DFT results

Within r²SCAN+rVV10, a surface Hf atom (bonded to 6 O and H; 1.0 Å below the adsorbate-free surface's top heavy atom) beside reacted SiHMe3 (split into C3H9Si (on Hf and O) and H (on Hf)) on bare monoclinic-phase HfO<sub>2</sub> (001) substrate (adsorbate coverage of 0.95 per nm²) (remark: the surface is metastable, as it has a lower form; other products may be lower) is found to have a Hf-O bond length (min) of 2.01 Å, a longest Hf–O bond length of 2.65 Å and a hafnium–hydrogen bond length of 2.11 Å.